{"formula": "single gold adatom at a close-packed step of Ag(100)", "xc": "DFT (PBEsol)", "remark": "the same calculation in r2SCAN+rVV10 missed its lab check on metal adatoms", "step-foot adsorption energy, E_ads = E(slab+atom) − E(slab) − E(atom) [eV]": -3.604}
{"formula": "a single Ru adatom at a B step (with a triangular microfacet) of Pd(111)", "xc": "r²SCAN+rVV10", "remark": "this method missed its lab check on metal adatoms; the adatom is metastable, as it's lower once it enters or rearranges the surface; the slab's magnetism may be an artefact", "step-foot adsorption energy, E_ads = E(slab+atom) − E(slab) − E(atom) [eV]": -5.242}
{"formula": "single titanium adatom at a close-packed step of Ir(100)", "xc": "DFT (PBEsol)", "remark": "the same calculation in r2SCAN+rVV10 missed its lab check on metal adatoms", "step-foot adsorption energy, E_ads = E(slab+atom) − E(slab) − E(atom) [eV]": -8.452}
{"formula": "isolated Ni adatom at the B-type step (triangular microfacet) on Co(0001)", "xc": "r²SCAN+rVV10", "remark": "this method missed its lab check on metal adatoms", "step-foot adsorption energy, E_ads = E(slab+atom) − E(slab) − E(atom) [eV]": -4.500}
{"formula": "a single Cr adatom at a B step (with a triangular microfacet) of Rh(111)", "xc": "DFT (PBEsol)", "remark": "the same calculation in r2SCAN+rVV10 missed its lab check on metal adatoms", "step-foot adsorption energy, E_ads = E(slab+atom) − E(slab) − E(atom) [eV]": -4.348}
{"formula": "a single Ta adatom at a B step (with a triangular microfacet) of Pt(111)", "xc": "RPBE", "remark": "the same calculation in r2SCAN+rVV10 missed its lab check on metal adatoms; the adatom is metastable, as it's lower once it enters or rearranges the surface; the program warned about an electronic state", "step-foot adsorption energy, E_ads = E(slab+atom) − E(slab) − E(atom) [eV]": -8.472}
{"formula": "single tin adatom at a close-packed step of Ta(110)", "xc": "r²SCAN+rVV10", "remark": "this method missed its lab check on metal adatoms; the slab's magnetism may be an artefact", "step-foot adsorption energy, E_ads = E(slab+atom) − E(slab) − E(atom) [eV]": -5.372}
{"formula": "a single W adatom at a B step (with a triangular microfacet) of Ru(0001)", "xc": "r²SCAN+rVV10", "remark": "this method missed its lab check on metal adatoms; the adatom is metastable, as it's lower once it enters or rearranges the surface; the slab's magnetism may be an artefact", "step-foot adsorption energy, E_ads = E(slab+atom) − E(slab) − E(atom) [eV]": -7.376}
{"formula": "single tin adatom at a close-packed step of Cu(100)", "xc": "RPBE", "remark": "the same calculation in r2SCAN+rVV10 missed its lab check on metal adatoms", "step-foot adsorption energy, E_ads = E(slab+atom) − E(slab) − E(atom) [eV]": -3.453}
{"formula": "isolated Zn adatom at the A-type step (square microfacet) of Au(111)", "xc": "r²SCAN+rVV10", "remark": "this method missed its lab check on metal adatoms", "step-foot adsorption energy, E_ads = E(slab+atom) − E(slab) − E(atom) [eV]": -2.191}
{"formula": "a single Mn adatom at a close-packed step of Al(100)", "xc": "RPBE", "remark": "the same calculation in r2SCAN+rVV10 missed its lab check on metal adatoms; the adatom is metastable, as it's lower once it enters or rearranges the surface", "step-foot adsorption energy, E_ads = E(slab+atom) − E(slab) − E(atom) [eV]": -2.615}
{"formula": "a single Au adatom at an A step (with a square microfacet) of Ti(0001)", "xc": "r²SCAN+rVV10", "remark": "this method missed its lab check on metal adatoms", "step-foot adsorption energy, E_ads = E(slab+atom) − E(slab) − E(atom) [eV]": -5.138}
{"formula": "a single In adatom at a B step (with a triangular microfacet) of Zn(0001)", "xc": "r²SCAN+rVV10", "remark": "this method missed its lab check on metal adatoms", "step-foot adsorption energy, E_ads = E(slab+atom) − E(slab) − E(atom) [eV]": -2.675}
{"formula": "isolated Al adatom at the A-type step (square microfacet) of Zr(0001)", "xc": "r²SCAN+rVV10", "remark": "this method missed its lab check on metal adatoms; the slab's magnetism may be an artefact", "step-foot adsorption energy, E_ads = E(slab+atom) − E(slab) − E(atom) [eV]": -4.454}